{"compound": "graphite (C)", "space_group": "P63/mmc", "system": "neutral H interstitial, 36-atom cell", "method": "rVV10", "remark": "doubtful: the moment doesn't fit the electron count, so bands are partly filled on this k-mesh", "net spin moment of the cell [μB]": 0.782, "largest spin moment on one atom [μB]": 0.061}